Computed values

bare (001) surface of monoclinic HfO₂, Cl atom (bonded to Si, and to 2 Hf of the surface; one of 2 alike) of intact adsorbed Si2Cl6, adsorption density 0.95 nm⁻²
functional: r2SCAN ΔSCF on r2SCAN+rVV10 geometries
remark: not checked against measurements; the surface is metastable, as it has a lower form; at best metastable, as a reacted form is lower
Cl 2p3/2 binding energy minus that of Cl bonded to Si in gaseous Si₂Cl₆: -1.74 eV
ΔBE_initial(Cl 2p3/2) vs. Cl bonded to Si in Si₂Cl₆(g): -0.26 eV
final-state relaxation contribution to the Cl 2p3/2 chemical shift from chlorine bonded to silicon in the free Si₂Cl₆ molecule: -1.48 eV

Al₂O₃ (amorphous, bare surface), Cl atom (bonded to Al of the surface) of reacted BCl3 (split into BCl2 (on Al and O) and Cl (on Al)), adsorption density 0.90 nm⁻²
functional: HSE06 ΔSCF on r2SCAN+rVV10 geometries
remark: not checked against measurements; one small patch, and a learned potential made the glass; other products may be lower
Cl 2p3/2 binding energy minus that of Cl bonded to B in gaseous BCl₃: -2.61 eV